According to HSE06, Al3As2Sb [Immm] (remark: without LO-TO splitting) has a highest optical phonon frequency at Γ of 295 cm-1.
According to PET-OMAD-S (machine-learned potential), Ta2Zr2Ge3 [C2/m, no. 12] (remark: without LO-TO splitting) has a highest optical phonon frequency at Γ of 245 cm-1.
According to SevenNet-l3i5 (machine-learned potential), TlNa2PTe4 [I-42m, no. 121] (remark: doubtful: it relaxed to a cell whose proportions differ from the given one's by over 8%; without LO-TO splitting) has a highest optical phonon frequency at Γ of 334 cm-1.
At the SevenNet-0+D3(BJ) (machine-learned potential) level, Rb2KNbO4 [I-42m] (remark: without LO-TO splitting) shows a highest optical phonon frequency at Γ of 788 cm-1.
At the MACE-MPA-0 (machine-learned potential) level, Co7Ta2 [C2/m, no. 12] (remark: without LO-TO splitting) shows a highest optical phonon frequency at Γ of 360 cm-1.
According to MACE-MPA-0 (machine-learned potential), Ag2ScCaGe2 [P-3m1, no. 164] (remark: without LO-TO splitting) has a highest optical phonon frequency at Γ of 205 cm-1.
At the PET-OMat-S (machine-learned potential) level, Pt7Cu5 [P3m1, no. 156] (remark: without LO-TO splitting) shows a highest optical phonon frequency at Γ of 240 cm-1.
According to PET-OMat-S (machine-learned potential), CuFe2Zr2 [C2/c, no. 15] (remark: without LO-TO splitting) has a highest optical phonon frequency at Γ of 267 cm-1.
At the SevenNet-0 (machine-learned potential) level, Ti5C2N3 [Immm, no. 71] (remark: without LO-TO splitting) shows a highest optical phonon frequency at Γ of 602 cm-1.
According to PET-OMat-S (machine-learned potential), CuSn2Sb3 [Cc] (remark: without LO-TO splitting) has a highest optical phonon frequency at Γ of 194 cm-1.
At the PBEsol level, Mn2CdGa [P4/mmm] (remark: without LO-TO splitting) shows a highest optical phonon frequency at Γ of 254 cm-1.
At the LDA level, HfCdF6 [P4/mmm, no. 123] (remark: without LO-TO splitting) shows a highest optical phonon frequency at Γ of 681 cm-1.
According to SevenNet-0 (machine-learned potential), SnGaIrCa [Cmc21, no. 36] (remark: without LO-TO splitting) has a highest optical phonon frequency at Γ of 190 cm-1.
According to rev-vdW-DF2, BaIn2O4 [I4/mmm] (remark: without LO-TO splitting) has a highest optical phonon frequency at Γ of 681 cm-1.
At the PBEsol level, ZnMnGe [P4/nmm] (remark: not the ground state; without LO-TO splitting) shows a highest optical phonon frequency at Γ of 285 cm-1.
According to MACE-MPA-0 (machine-learned potential), Ba2HgAsBi [Cmc21] (remark: without LO-TO splitting) has a highest optical phonon frequency at Γ of 139 cm-1.